First-principles data

formula, space group, case, method, remark, result
Co3Ni, Pm-3m, at 8 GPa, mBEEF, doubtful: it includes the strain energy of another functional's geometry, enthalpy relative to the P-6m2 phase -32.55 meV/atom
Nb2TaVSi4Sb4, I4mm, -, PET-OMat-S (machine-learned potential), -, G_VRH 90.11 GPa; isotropic Young's modulus in the Voigt–Reuss–Hill (VRH) scheme 220.8 GPa; elastic constant C11 285.1 GPa; elastic constant C12 46.22 GPa; elastic constant C13 73.46 GPa; elastic constant C33 250.4 GPa
LuRbO2, R-3m, on the lattice of LuAuO2, HSE, -, mean distance to the closest neighbouring atom 2.181 Å; avg. NN distance at the Rb site (2 neighbors) 2.215 Å
HfReIr2Co2Al2, P-4m2, -, WC, doubtful: the smearing may have much effect on the result, net magnetic moment μ 0.00 μ_B/atom
WAlGe, I4mm, -, PBEsol+SOC, -, electronic density of states near the Fermi level (within about 0.2 eV) 0.451 states/eV per atom; mean magnitude of the group velocity on the Fermi surface 3.940 10⁵ m/s
Pd6CuIn2, C2/m, -, MS-B86bl, -, electronic density of states near the Fermi level (within about 0.2 eV) 0.400 states/eV per atom
Zr6AgSn, Pm-3, -, AM05, -, ΔHf -0.26 eV per atom
Hg2Li2SrP2, R-3m, -, GGA-PBEsol, -, electronic density of states near the Fermi level (within about 0.2 eV) 0.511 states/eV per atom
chalcopyrite magnesium silicon diphosphide, -, -4.5% uniaxial strain along [110], HSE, -, average transverse strain 1.573 %
Bi4Sb2Se9, Cm, -, MS-PBEl, doubtful: it includes the strain energy of another functional's geometry, ΔHf -0.26 eV per atom
V6CrGe, Pm-3, +2.4% uniaxial strain along [001], r²SCAN, -, calculated band gap Eg 0.00 eV
TaFeP, Pnma, -, PET-OMat-S (machine-learned potential), -, ΔHf -0.83 eV per atom
COTe, R3m, -, r2SCAN+D3(BJ), without LO-TO splitting, highest phonon wavenumber at q = 0 (without LO–TO splitting) 1976 1/cm
CaRhIn2, Cmcm, -, optPBE-vdW, -, volume per atom 22.9 A^3/atom
Y3Tl, Pm-3m, -, DFT-LDA, -, electronic density of states near the Fermi level (within about 0.2 eV) 1.349 states/eV per atom; mean magnitude of the group velocity on the Fermi surface 2.551 10⁵ m/s
Ge2SnS3, P-3m1, -, BEEF-vdW, -, lowest optical phonon frequency at Γ (imaginary shown as negative) -127.3 1/cm
MgSnSe2, P4/nmm, -, WC, doubtful: it includes the strain energy of another functional's geometry, ΔHf -0.81 eV per atom
Ti2MoGe6, C222, +1% biaxial strain in the (001) plane, AM05, -, electronic density of states near the Fermi level (within about 0.2 eV) 0.338 states/eV per atom
Cu7Fe, I4/mmm, -, BEEF-vdW, -, calculated band gap Eg 0.00 eV
HfTiSnS6, R-3, +2.25% uniaxial strain along [11-20], HSE06+D3, -, unit cell dimension c 35.99 Å; crystallographic density Dx 4.430 g/cm^3; mean distance to the closest neighbouring atom 2.482 Å; shortest S–neighbor distance in the first coordination shell 2.406 Å; longest S bond length in the first coordination shell 2.593 Å; average transverse strain -0.520 %
Zr4Co4AlSn, C2/m, -, r2SCAN-L, -, electronic density of states near the Fermi level (within about 0.2 eV) 1.022 states/eV per atom
V2AgO6, P-1, -, GGA-PBEsol, -, lattice constant a 3.614 Å; b lattice parameter 5.111 Å; unit cell dimension c 6.910 Å; crystallographic density Dx 4.252 g/cm^3; mean distance to the closest neighbouring atom 1.758 Å; shortest O–neighbor distance in the first coordination shell 1.663 Å
MgBeCd2Te4, P3m1, -, HSE, -, me* 0.15 m_0
Ti2FeCo, P4/mmm, -, GGA-PBEsol, -, net magnetic moment μ 0.17 μ_B/atom
LaNi2Ge, Cmcm, +0.8% biaxial strain in the (001) plane, r²SCAN, -, lattice constant a 4.114 Å; b lattice parameter 17.49 Å; unit cell dimension c 4.007 Å; crystallographic density Dx 7.578 g/cm^3; mean distance to the closest neighbouring atom 2.556 Å; shortest Ge–neighbor distance in the first coordination shell 2.369 Å
CaMn2P2, I4/mmm, no spin, GGA-PBEsol, -, lattice constant a 3.837 Å; unit cell dimension c 9.720 Å; crystallographic density Dx 4.918 g/cm^3; mean distance to the closest neighbouring atom 2.372 Å
CoPd2, I4/mmm, -, GGA-PBEsol, -, volume per atom 13.3 A^3/atom
γ-titanium monoaluminide, P4/mmm, "+2.25% uniaxial strain along [110], other dimensions held", DFT-LDA, -, electronic density of states near the Fermi level (within about 0.2 eV) 0.928 states/eV per atom; mean magnitude of the group velocity on the Fermi surface 3.615 10⁵ m/s; energy relative to the unstrained structure 4.308 meV/atom; uniaxial stress (tension positive) 3.951 GPa
PbZrO3, Amm2, +1.5% uniaxial strain along [001], HSE, -, calculated smallest valence-to-conduction band gap at the same k-point 4.045 eV; directionally averaged hole effective mass (harmonic mean) 0.577 m_0; energy relative to the unstrained structure 1.423 meV/atom; uniaxial stress (tension positive) 2.053 GPa
Co5Ni3Pt2, Amm2, -, optPBE-vdW, -, net magnetic moment μ 1.12 μ_B/atom
B2NP, Pmma, -, TASK, -, me* 0.29 m_0
HfRhP, Pnma, -, OFR2, doubtful: it includes the strain energy of another functional's geometry, ΔHf -1.25 eV per atom